DFT results

Within r2SCAN, Mo1 V2 (space group Fd-3m) (remark: without LO-TO splitting) is found to have a highest-frequency Γ mode without LO–TO splitting of 452 cm-1.

Within optB88-vdW+SOC, Al1 Mn2 Si1 (space group Immm) is found to have a mean density of states in a window of roughly ±0.4 eV centred on EF of 0.629 states/eV per atom, a largest on-site spin moment of 1.927 Bohr magnetons and a magnitude of the largest atomic orbital magnetic moment of 0.025 Bohr magnetons.

Within HSE06, PbCd2SeTe2 (space group Cm) (+1.5% uniaxial strain along [010], other dimensions held) is found to have a theoretical Eg (direct) of 2.016 eV.

Within r2SCAN, NbCr2C2N (space group Amm2) is found to have a mean density of states in a window of roughly ±0.4 eV centred on EF of 0.339 states/eV per atom.